DFT results

crystal & symmetry & case & method & remark & result \\
\hline
LaSiZn & No. 119 & (100) slab, 8.5 Å thick film & LDA & doubtful: the k-points may have missed a band edge, or a crossing of bands & electron affinity 3.5 eV \\
In$_2$Pd$_8$Zn & - & (110) slab, slab thickness of about 12 Å, indexed in the ordered cell, In atoms nearest the surface replaced with Hg & PBEsol & - & mean distance to the nearest neighbour 2.658 Å; height between the outermost atoms 10.87 Å; distance from a replaced site to the nearest atom of the rest of the film 2.739 Å \\
AgPd$_{12}$Sn$_3$ & No. 123 & substitutional Bi on the Sn site (Bi$_{\mathrm{Sn}}$) (site 1 of 2), substituted fraction x = 1/6 & HSE06 & - & density of states within about 0.4 eV of the Fermi level 0.437 states/eV per atom \\
Ba$_2$MoO$_4$ & No. 139 & neutral O-site vacancy (V$_{\mathrm{O}}$) (next to 2 Mo), cell size N$_{atoms}$ = 35 & vdW-DF2 & - & density of states within about 0.4 eV of the Fermi level 0.497 states/eV per atom \\
GaInSSe$_2$ & No. 160 & - & HSE06+D3(BJ) & - & theoretical band gap 1.4 eV \\
B$_6$ScV$_2$ & No. 191 & substitutional Nb on the vanadium site (Nb$_{\mathrm{V}}$), substituted fraction x = 1/12 & OFR2 & doubtful: it includes the strain energy of another functional's geometry & substitution energy -0.2 eV \\
MnCo3Al2 & P4/mmm & Hg substituting for Al, 1 in 8 & PBEsol & - & density of states within about 0.4 eV of the Fermi level 0.668 states/eV per atom; spin polarisation near the Fermi level 44.64 %; net spin moment of the cell 15.97 μB; largest spin moment on one atom 2.773 μB \\
AlGaLaPd & No. 160 & substitutional Cd on the Ga site (Cd$_{\mathrm{Ga}}$), substituted fraction x = 1/8 & r2SCAN+SOC & - & density of states within about 0.4 eV of the Fermi level 0.662 states/eV per atom \\
Mo$_6$Ti & No. 69 & (001) slab, 15.4 Å thick film & LDA & - & density of states within about 0.2 eV of the Fermi level 0.807 states/eV per atom \\
GeTi$_2$ & No. 139 & - & TM & - & density of states within about 0.2 eV of the Fermi level 0.977 states/eV per atom \\
AsIn$_4$NP$_2$ & No. 8 & (010) slab, 4.0 Å thick film & PBEsol & - & ionization energy 5.5 eV \\
CuIrLa & No. 12 & neutral interstitial H atom (H$_{\mathrm{i}}$), cell size N$_{atoms}$ = 36 & optPBE-vdW & - & density of states within about 0.4 eV of the Fermi level 0.524 states/eV per atom \\